Computed values

a-SiO2 slab with 4.1 surface OH per nm², reaction O-[C4H12NSi]* + Hf(OtBu)4 → O-Hf(OtBu)3* + [C4H12NSi]OtBu (Hf(OtBu)4 = tetrakis(tert-butoxo)hafnium) at a full inhibitor layer of bis(dimethylamino)dimethylsilane (bound by SiMe2(NMe2)2 + H* → SiC4H12N* + C2H7N; 2.1 per nm²), less one molecule per cell,, 1.45 nm² surface unit cell by optB88-vdW//r2SCAN+rVV10 (remark: not checked against measurements; from a constrained structure, not a true saddle; one patch of a glass that a learned potential made; the reference layer relaxed to a lower form; the slab has a lower form) => apparent activation energy relative to the separated reactants 0.43 eV